Compound & Case & Functional & E$_{B}$(C 1s) (E$_{vac}$ = 0, calibrated to one experimental line) [eV] & ΔBE(C 1s) vs. gas-phase CH$_{4}$ (reference C bonded to 4 H) [eV] \\
\hline
gaseous tetraethoxysilane (Si(OEt)4) & C atom (bonded to 2 H, O and C; one of 4 alike), isolated molecule & HSE06 ΔSCF on r2SCAN+rVV10 geometries & 292.04 & 1.20 \\